Computed values

Compound  Case  Theory  Remark  Result
amorphous InGaZnO4 of low density (4.75 g/cm³)  In atom (bonded to 6 O at 2.08 to 2.64 Å), defect-free, quenched sample 6  r²SCAN with semicore states  such values missed their lab check, which had only other elements; a learned potential made the glass; the sign means little, as η is near 1  ¹¹⁵In quadrupole coupling C_Q (eQV_zz/h) 222 MHz
a-InGaZnO (In:Ga:Zn = 10:1:1)  In atom (bonded to 5 O; 2.26 Å from the defect) at an O vacancy holding one H (charge -1; as H on metal; the missing O was bonded to 4 In; nearest metals In at 2.2 Å, In at 2.2 Å, In at 2.2 Å, In at 2.3 Å and In at 3.6 Å)  HSE06 on r²SCAN geometries  such values missed their lab check, which had only other elements; a learned potential made the glass; it may ionize in a larger cell; metals trap two of the electrons, and in HSE06 such forms are almost never as stable as charge +1  ¹¹⁵In quadrupole coupling C_Q (eQV_zz/h) -235 MHz
a-InGaZnO (In:Ga:Zn = 2:2:1)  In atom (bonded to 6 O at 2.08 to 2.61 Å), defect-free, quenched sample 8  HSE06 on r²SCAN geometries  such values missed their lab check, which had only other elements; a learned potential made the glass  ¹¹⁵In quadrupole coupling C_Q (eQV_zz/h) -214 MHz
a-InGaZnO (In:Ga:Zn = 3:1:1)  In atom (bonded to 5 O at 2.07 to 2.16 Å), defect-free, quenched sample 2  LAK on r²SCAN geometries  such values missed their lab check, which had only other elements; a learned potential made the glass  ¹¹⁵In quadrupole coupling C_Q (eQV_zz/h) 298 MHz
a-InGaZnO (In:Ga:Zn = 4:1:1)  In atom (bonded to 6 O; 3.76 Å from the defect) at an O vacancy holding one H (charge +1; as H on metal; the missing O was bonded to 3 In and 1 Zn; nearest metals Zn at 1.9 Å, In at 2.1 Å, In at 2.2 Å, In at 2.4 Å and In at 3.6 Å)  HSE06 on r²SCAN geometries  such values missed their lab check, which had only other elements; a learned potential made the glass  ¹¹⁵In quadrupole coupling C_Q (eQV_zz/h) -308 MHz
a-InGaZnO (In:Ga:Zn = 1:2:1)  In atom (bonded to 5 O; to 4 O without the defect; 3.95 Å from the defect) at an O vacancy (charge 0; the missing O was bonded to 2 Ga and 1 Zn; nearest metals Zn at 1.6 Å, Ga at 1.6 Å, Ga at 1.6 Å, Ga at 3.1 Å and Ga at 3.3 Å)  r²SCAN  such values missed their lab check, which had only other elements; a learned potential made the glass  ¹¹⁵In quadrupole coupling C_Q (eQV_zz/h) -370 MHz; EFG asymmetry parameter η 0.27
amorphous indium gallium oxide with an atomic In:Ga ratio of 1:2  In atom (bonded to 5 O at 2.07 to 2.21 Å), defect-free, quenched sample 2  HSE06 on r²SCAN geometries  such values missed their lab check, which had only other elements; a learned potential made the glass  ¹¹⁵In quadrupole coupling C_Q (eQV_zz/h) -196 MHz
amorphous indium gallium oxide with an atomic In:Ga ratio of 2:1  In atom (bonded to 6 O at 2.09 to 2.47 Å), defect-free, quenched sample 1  r²SCAN with semicore states  such values missed their lab check, which had only other elements; a learned potential made the glass  ¹¹⁵In quadrupole coupling C_Q (eQV_zz/h) -260 MHz
a-InGaZnO (In:Ga:Zn = 1:1:4)  In atom (bonded to 5 O; 3.75 Å from the defect) at an O vacancy holding one H (charge -1; as H on metal; the missing O was bonded to 4 Zn; nearest metals Zn at 1.5 Å, Zn at 1.7 Å, In at 2.1 Å, Zn at 2.7 Å and Zn at 3.3 Å)  LAK on r²SCAN geometries  such values missed their lab check, which had only other elements; a learned potential made the glass; it may ionize in a larger cell; metals trap two of the electrons, and in HSE06 such forms are almost never as stable as charge +1  ¹¹⁵In quadrupole coupling C_Q (eQV_zz/h) 199 MHz
In2O3 (amorphous)  In atom (bonded to 5 O; 3.44 Å from the defect) at interstitial H (charge -1; as H on metal; nearest metals In at 1.8 Å, In at 1.9 Å, In at 3.2 Å, In at 3.3 Å and In at 3.4 Å)  LAK on r²SCAN geometries  such values missed their lab check, which had only other elements; a learned potential made the glass; usually not the lowest form at this charge; includes a lasting rearrangement of the glass  ¹¹⁵In quadrupole coupling C_Q (eQV_zz/h) -217 MHz
amorphous indium zinc oxide with an atomic In:Zn ratio of 1:5  In atom (bonded to 6 O at 2.13 to 2.25 Å), defect-free, quenched sample 2  HSE06 on r²SCAN geometries  such values missed their lab check, which had only other elements; a learned potential made the glass  ¹¹⁵In quadrupole coupling C_Q (eQV_zz/h) 96 MHz
amorphous indium zinc oxide with an atomic In:Zn ratio of 1:3  In atom (bonded to 5 O; to 6 O without the defect; 2.17 Å from the defect) at an O vacancy (charge +2; the missing O was bonded to 3 In and 1 Zn; nearest metals In at 2.0 Å, In at 2.2 Å, In at 2.6 Å, Zn at 2.8 Å and Zn at 2.9 Å)  LAK on r²SCAN geometries  such values missed their lab check, which had only other elements; a learned potential made the glass; includes a lasting rearrangement of the glass  ¹¹⁵In quadrupole coupling C_Q (eQV_zz/h) 145 MHz
a-InGaZnO (In:Ga:Zn = 3:2:1)  In atom (bonded to 5 O at 2.05 to 2.29 Å), defect-free, quenched sample 1  LAK on r²SCAN geometries  such values missed their lab check, which had only other elements; a learned potential made the glass  ¹¹⁵In quadrupole coupling C_Q (eQV_zz/h) 201 MHz
a-InGaZnO (In:Ga:Zn = 2:1:1)  In atom (bonded to 6 O; 3.14 Å from the defect) at interstitial H (charge -1; as H on metal; nearest metals Zn at 1.7 Å, Zn at 1.8 Å, In at 2.1 Å, In at 3.1 Å and In at 3.3 Å)  r²SCAN  such values missed their lab check, which had only other elements; a learned potential made the glass; usually not the lowest form at this charge; the sign means little, as η is near 1  ¹¹⁵In quadrupole coupling C_Q (eQV_zz/h) 142 MHz; EFG asymmetry parameter η 0.93
a-InGaZnO (In:Ga:Zn = 2:1:3)  In atom (bonded to 5 O at 2.05 to 2.21 Å), defect-free, quenched sample 1  HSE06 on r²SCAN geometries  such values missed their lab check, which had only other elements; a learned potential made the glass; the sign means little, as η is near 1  ¹¹⁵In quadrupole coupling C_Q (eQV_zz/h) -293 MHz
amorphous indium gallium oxide with an atomic In:Ga ratio of 3:1  In atom (bonded to 5 O and 1 H; to 6 O without the defect; 2.00 Å from the defect) at an O vacancy holding two H (charge +2; as one H on metal and a hydroxyl; the missing O was bonded to 3 In; nearest metals In at 1.8 Å, In at 2.2 Å, In at 2.3 Å, In at 3.7 Å and In at 3.7 Å)  HSE06 on r²SCAN geometries  such values missed their lab check, which had only other elements; a learned potential made the glass  ¹¹⁵In quadrupole coupling C_Q (eQV_zz/h) 145 MHz
amorphous In-Ga-Zn oxide (In:Ga:Zn = 4:2:3)  In atom (bonded to 5 O; 3.55 Å from the defect) at an O vacancy (charge 0; the missing O was bonded to 1 In, 1 Ga and 1 Zn; nearest metals Ga at 1.5 Å, In at 1.7 Å, Zn at 2.3 Å, In at 3.2 Å and Zn at 3.4 Å)  HSE06 on r²SCAN geometries  such values missed their lab check, which had only other elements; a learned potential made the glass  ¹¹⁵In quadrupole coupling C_Q (eQV_zz/h) 200 MHz
amorphous indium zinc oxide with an atomic In:Zn ratio of 1:1  In atom (bonded to 6 O at 2.14 to 2.28 Å), defect-free, quenched sample 4  r²SCAN with semicore states  such values missed their lab check, which had only other elements; a learned potential made the glass  ¹¹⁵In quadrupole coupling C_Q (eQV_zz/h) 150 MHz
a-InGaZnO (In:Ga:Zn = 5:1:6)  In atom (bonded to 6 O; 3.91 Å from the defect) at an O vacancy (charge +2; the missing O was bonded to 1 In and 3 Zn; nearest metals Zn at 2.0 Å, In at 2.3 Å, Zn at 2.4 Å, Zn at 2.5 Å and In at 3.6 Å)  LAK on r²SCAN geometries  such values missed their lab check, which had only other elements; a learned potential made the glass; the sign means little, as η is near 1  ¹¹⁵In quadrupole coupling C_Q (eQV_zz/h) -176 MHz
amorphous indium zinc oxide with an atomic In:Zn ratio of 5:1  In atom (bonded to 5 O; 3.50 Å from the defect) at interstitial H (charge -1; as H on metal; nearest metals In at 1.9 Å, In at 2.0 Å, In at 2.2 Å, In at 3.2 Å and Zn at 3.3 Å)  HSE06 on r²SCAN geometries  such values missed their lab check, which had only other elements; a learned potential made the glass; usually not the lowest form at this charge  ¹¹⁵In quadrupole coupling C_Q (eQV_zz/h) -338 MHz
a-InGaZnO (In:Ga:Zn = 1:3:2)  In atom (bonded to 6 O at 2.10 to 2.30 Å), defect-free, quenched sample 5  HSE06 on r²SCAN geometries  such values missed their lab check, which had only other elements; a learned potential made the glass  ¹¹⁵In quadrupole coupling C_Q (eQV_zz/h) -155 MHz
a-InGaZnO (In:Ga:Zn = 3:1:2)  In atom (bonded to 5 O at 2.09 to 2.24 Å), defect-free, quenched sample 2  HSE06 on r²SCAN geometries  such values missed their lab check, which had only other elements; a learned potential made the glass  ¹¹⁵In quadrupole coupling C_Q (eQV_zz/h) 201 MHz
amorphous indium zinc oxide with an atomic In:Zn ratio of 2:1  In atom (bonded to 5 O; 3.60 Å from the defect) at an O vacancy (charge 0; the missing O was bonded to 3 In; nearest metals In at 1.6 Å, In at 2.0 Å, In at 2.3 Å, In at 3.6 Å and In at 3.6 Å)  LAK on r²SCAN geometries  such values missed their lab check, which had only other elements; a learned potential made the glass; it may ionize in a larger cell; the sign means little, as η is near 1  ¹¹⁵In quadrupole coupling C_Q (eQV_zz/h) 175 MHz